| Compound | System | Theory | Remark | Defect charge q stable over the whole In0.5Ga0.5As bandgap [e] |
|---|---|---|---|---|
| As dangling bond (back-bonds to one As, one Ga and one In) near Al2O3 on In0.5Ga0.5As(001) with an As-terminated surface | in In0.5Ga0.5As, 1.3 Å from the lower As-terminated In0.5Ga0.5As(001)/Al2O3 interface (no. 2) | r2SCAN | one site in one model; shallow levels aren't counted | -1 |